DFT (r2SCAN) gives tetragonal MoPd4 (I4/m) (+3% biaxial strain in the (001) plane, other dimensions held) an electronic DOS in a window of about ±0.2 eV centered on the Fermi energy of 0.823 states/eV per atom, a strain energy per atom of 34.59 meV/atom and a mean biaxial stress (tension positive) of 11.39 GPa.
hybrid DFT (HSE06) gives tetragonal Sr2AgZn (P4/mmm) an electronic DOS in a window of about ±0.2 eV centered on the Fermi energy of 0.641 states/eV per atom.
DFT (r2SCAN) gives cubic TiV3CN3 (Pm-3m) an electronic DOS in a window of about ±0.2 eV centered on the Fermi energy of 0.676 states/eV per atom.
DFT-PBEsol predicts that cubic zinc monoselenide (Fm-3m) (+3% biaxial strain in the (001) plane) has an electronic DOS in a window of about ±0.2 eV centered on the Fermi energy of 0.356 states/eV per atom, an avg. Fermi velocity vF of 4.688 10⁵ m/s, a strain energy per atom of 13.75 meV/atom and a mean biaxial stress (tension positive) of 3.739 GPa.